bare (111)-oriented iridium surface, surface Ir atom (bonded to 9 Ir, and to 2 C of the adsorbate; level with the adsorbate-free surface's top heavy atom; one of 3 alike) beside reacted Ru(EtCp)2 (split into C14H17Ru (on Ir) and H (on Ir)), at a coverage of 0.98/nm² by r2SCAN+rVV10 (remark: other products may be lower) → smallest bonded Ir–Ir distance 2.65 Å, maximum Ir–Ir bond length 2.91 Å, distance from Ir to the nearest C atom of the adsorbate 2.12 Å, largest Ir(surface)–C(adsorbate) bond distance 2.34 Å